Computed values

crystal  symmetry  system  theory  remark  result  measured
TaSiC2  P3m1, trigonal  -  r²SCAN  -  average DOS within approximately ±0.2 eV of the Fermi level 0.179 states/eV per atom  -
AlB3N4  Imm2, orthorhombic  -  GFN1-xTB (tight binding)  doubtful: it relaxed to a cell whose proportions differ from the given one's by over 8%  volume 12 Å³ per atom  -
Zr2TiPtSi4  Pm, monoclinic  +1% (001) biaxial strain  GGA-PBE  -  volume 17 Å³ per atom  -
Pr2AuO4  I4/mmm, tetragonal  constrained to the La2AuO4 lattice  GGA-PBEsol  -  ⟨dNN⟩ 2.250 Å; mean Pr-site bond distance (CN = 4) 2.385 Å  -
Y2ScInN4  Pmmm, orthorhombic  -  PET-MAD-S 1.6 (machine-learned potential)  -  volume 13 Å³ per atom  -
Ga7As6Sb  I-4m2, tetragonal  -  GGA-PBEsol  -  formation energy -0.3 eV/atom  -
In5AlP2As4  Pm  -1.6% biaxial strain in the (001) plane  GGA-PBE  -  maximum distance from As to its first-shell neighbors 2.663 Å; (001) out-of-plane strain 0.811 %  -
VNbO5  Pm  -  GGA-PBE  -  calculated energy band gap 0.9 eV  -
In2GaP2As  Cm  -  r2SCAN+rVV10  doubtful: it includes the strain energy of another functional's geometry  formation energy -0.3 eV/atom  -
PbCaZr2O6  Cmmm, orthorhombic  -  GGA-PBEsol  -  electron band mass 0.64 m_e  -
NaTl2Bi  Fm-3m  -  SevenNet-0 (machine-learned potential)  without LO-TO splitting  maximum zone-center phonon frequency (no LO-TO splitting) 73 1/cm  -
MgGeO2  C2/m, monoclinic  -  GGA-PBE  -  calculated direct band gap 2.678 eV  -
CrZn3As2Cl2  Cmm2, orthorhombic  -  MACE-MPA-0 (machine-learned potential)  without LO-TO splitting  maximum zone-center phonon frequency (no LO-TO splitting) 270 1/cm  -
PbAl2TiO6  P4/mmm, tetragonal  -  HSE06  -  calculated direct band gap 1.726 eV  -
LiY3Pd2Cd2  R-3m, rhombohedral  -  GGA-PBE  -  average DOS within approximately ±0.2 eV of the Fermi level 0.856 states/eV per atom  -
fcc copper  -  -  MEAM (force field)  -  isotropic shear modulus μ (Hill approximation) 51.51 GPa; aggregate Young's modulus Y (VRH) 137.9 GPa; single-crystal elastic constant C11 176.4 GPa; single-crystal elastic constant C12 125.2 GPa; single-crystal elastic constant C44 82.06 GPa  shear modulus = 44 GPa (fcc), Young's modulus = 129.8 GPa (isotropic), C11 = 170 GPa (fcc, single crystal, listed beside 0 K calculations), C12 = 121 GPa (fcc, single crystal), C44 = 75 GPa (from elastic measurements)
antifluorite sodium selenide  Fm-3m, cubic  under biaxial strain of +2% in the (110) plane, other dimensions fixed  GGA-PBEsol  -  ⟨dNN⟩ 2.952 Å; shortest center-to-vertex distance in the Na coordination polyhedron 2.952 Å; maximum distance from Na to its first-shell neighbors 2.982 Å  -
WTi3CN3  P3m1, trigonal  [11-20] axis strained by +1.5%, remaining dimensions unchanged  GGA-PBEsol  -  average DOS within approximately ±0.2 eV of the Fermi level 0.687 states/eV per atom  -
wurtzite indium antimonide  -  -  GGA-PBE  -  K0 38 GPa  InSb (F-43m): bulk modulus = 48.31 GPa
In3Ga2AlAs6  P3m1, trigonal  -  PET-OMat-S+D3(BJ) (machine-learned potential)  -  single-crystal elastic constant C44 24.64 GPa; polycrystalline Poisson's ratio ν (Hill average) 0.292; estimated Vickers hardness (empirical correlation) 4.406 GPa; speed of sound (longitudinal, polycrystalline) 4.385 km s⁻¹; aggregate shear-wave velocity VS 2.375 km s⁻¹; Debye temperature from elastic wave velocities 267.4 K  -
Sc2InAl2N5  R-3m, rhombohedral  under +1.5% shear between [11-20] and [1-100]  GGA-PBE  -  hole effective mass (harmonic mean over directions) 0.630 m_e; strain energy per atom 1.052 meV per atom; shear stress τ 2.120 GPa  -
Ta3NbO10  Pm, monoclinic  -1% (001) biaxial strain  GGA-PBEsol  -  lattice parameter along the a axis 3.840 Å; b lattice parameter 3.801 Å; lattice constant c 13.08 Å; volumetric mass density 6.919 g cm⁻³; ⟨dNN⟩ 1.912 Å; shortest center-to-vertex distance in the Ta coordination polyhedron 1.892 Å  -
TiO2  I41/amd  on the lattice of HfO2  GGA-PBE  -  electron band mass 0.79 m_e  unstrained TiO2 (anatase, I41/amd): electron mass = 1 m_e (single crystal)
PtTi  P4/mmm  -  LDA  -  average DOS within approximately ±0.4 eV of the Fermi level 1.144 states/eV per atom  -